DFT results

| Formula | Symmetry | Case | Functional | Remark | Result |
|---|---|---|---|---|---|
| SrCaF4 | I4_1/amd | - | DFT (PBEsol) | - | ε(0) 8.0 |
| Hf2WIn | P4/mmm | - | AM05 | - | lowest zone-center optical phonon frequency (negative if imaginary) 99.51 1/cm |
| LaNi3Cu2 | Cmmm | - | r2SCAN+rVV10 | - | volume 14.2 Å3/atom |
| TaTi2Co9 | P-3m1 | - | hybrid DFT (HSE06) | - | theoretical E_gap 0.00 eV |
| Cs2NaZnF6 | Fm-3m | under 16 GPa pressure | AM05 | - | volume 13.3 Å3/atom |
| Gd2Si2O7 | C2/m | under 20 GPa pressure | DFT (r2SCAN) | - | lowest zone-center optical phonon frequency (negative if imaginary) 47.84 1/cm |
| KNa2Hg3SbP | R3m | - | DFT (r2SCAN) | without LO-TO splitting | highest Γ-point phonon frequency 266 1/cm |
| HfSn2S3Se3 | P3m1 | - | optB88-vdW | - | ΔH_f -0.80 eV per atom |